Simulation summary

Au–Pb pair (neutral atoms, isolated), lowest-energy state found, separate α and β spatial orbitals; scalar-relativistic r²SCAN; number of unpaired electrons (n_α − n_β) at r = 0.45 Å: 1; number of unpaired electrons (n_α − n_β) at r = 0.5 Å: 1; number of unpaired electrons (n_α − n_β) at r = 0.6 Å: 3; number of unpaired electrons (n_α − n_β) at r = 0.7 Å: 1; number of unpaired electrons (n_α − n_β) at r = 0.8 Å: 1; number of unpaired electrons (n_α − n_β) at r = 0.9 Å: 1
B–Nb pair (neutral atoms, isolated), lowest-energy state found, separate α and β spatial orbitals; scalar-relativistic CCSD(T) (remark: unlike r2SCAN's); number of unpaired electrons (n_α − n_β) at r = 0.7 Å: 2; number of unpaired electrons (n_α − n_β) at r = 0.8 Å: 2; number of unpaired electrons (n_α − n_β) at r = 0.9 Å: 2; number of unpaired electrons (n_α − n_β) at r = 1.2 Å: 0.00; number of unpaired electrons (n_α − n_β) at r = 1.3 Å: 0.00; number of unpaired electrons (n_α − n_β) at r = 1.4 Å: 0.00
an isolated pair of neutral Na and Si atoms, lowest electronic state found, spin-unrestricted; scalar-relativistic r²SCAN; number of unpaired electrons (n_α − n_β) at r = 0.1 Å: 1; number of unpaired electrons (n_α − n_β) at r = 0.125 Å: 1; number of unpaired electrons (n_α − n_β) at r = 0.15 Å: 1; number of unpaired electrons (n_α − n_β) at r = 0.2 Å: 1; number of unpaired electrons (n_α − n_β) at r = 0.25 Å: 1; number of unpaired electrons (n_α − n_β) at r = 0.3 Å: 1
an isolated pair of neutral C and I atoms, lowest electronic state found, spin-unrestricted; scalar-relativistic r²SCAN; number of unpaired electrons (n_α − n_β) at r = 1.8 Å: 1; number of unpaired electrons (n_α − n_β) at r = 2 Å: 1
an isolated pair of neutral Kr and Pb atoms, lowest electronic state found, spin-unrestricted; scalar-relativistic CCSD(T) (remark: unlike r2SCAN's); number of unpaired electrons (n_α − n_β) at r = 0.6 Å: 2
Be–Lu pair (neutral atoms, isolated), lowest-energy state found, separate α and β spatial orbitals; scalar-relativistic r²SCAN; number of unpaired electrons (n_α − n_β) at r = 1.6 Å: 1; number of unpaired electrons (n_α − n_β) at r = 1.8 Å: 3; number of unpaired electrons (n_α − n_β) at r = 2 Å: 3; number of unpaired electrons (n_α − n_β) at r = 2.2 Å: 3
Ni–Br pair (neutral atoms, isolated), lowest-energy state found, separate α and β spatial orbitals; scalar-relativistic r²SCAN; number of unpaired electrons (n_α − n_β) at r = 0.25 Å: 1; number of unpaired electrons (n_α − n_β) at r = 0.3 Å: 1; number of unpaired electrons (n_α − n_β) at r = 0.35 Å: 1; number of unpaired electrons (n_α − n_β) at r = 0.4 Å: 1; number of unpaired electrons (n_α − n_β) at r = 0.45 Å: 5; number of unpaired electrons (n_α − n_β) at r = 0.5 Å: 1
Se–Zr pair (neutral atoms, isolated), lowest-energy state found, separate α and β spatial orbitals; scalar-relativistic ωB97M-V (remark: unlike r2SCAN's); number of unpaired electrons (n_α − n_β) at r = 2.2 Å: 0.00
Ne–Pd pair (neutral atoms, isolated), lowest-energy state found, separate α and β spatial orbitals; scalar-relativistic r²SCAN; number of unpaired electrons (n_α − n_β) at r = 2 Å: 0.00; number of unpaired electrons (n_α − n_β) at r = 2.2 Å: 0.00; number of unpaired electrons (n_α − n_β) at r = 2.4 Å: 0.00; number of unpaired electrons (n_α − n_β) at r = 2.6 Å: 0.00
Ni–Os pair (neutral atoms, isolated), lowest-energy state found, separate α and β spatial orbitals; scalar-relativistic ωB97M-V (remark: unlike r2SCAN's); number of unpaired electrons (n_α − n_β) at r = 0.5 Å: 0.00; number of unpaired electrons (n_α − n_β) at r = 1.5 Å: 2
Ne–I pair (neutral atoms, isolated), lowest-energy state found, separate α and β spatial orbitals; scalar-relativistic r²SCAN; number of unpaired electrons (n_α − n_β) at r = 0.5 Å: 1; number of unpaired electrons (n_α − n_β) at r = 0.6 Å: 1; number of unpaired electrons (n_α − n_β) at r = 0.7 Å: 1; number of unpaired electrons (n_α − n_β) at r = 0.8 Å: 1; number of unpaired electrons (n_α − n_β) at r = 0.9 Å: 1; number of unpaired electrons (n_α − n_β) at r = 1 Å: 1
P–Fe pair (neutral atoms, isolated), lowest-energy state found, separate α and β spatial orbitals; scalar-relativistic r²SCAN; number of unpaired electrons (n_α − n_β) at r = 0.5 Å: 3; number of unpaired electrons (n_α − n_β) at r = 0.6 Å: 1; number of unpaired electrons (n_α − n_β) at r = 0.7 Å: 3; number of unpaired electrons (n_α − n_β) at r = 0.8 Å: 3; number of unpaired electrons (n_α − n_β) at r = 0.9 Å: 1; number of unpaired electrons (n_α − n_β) at r = 1 Å: 1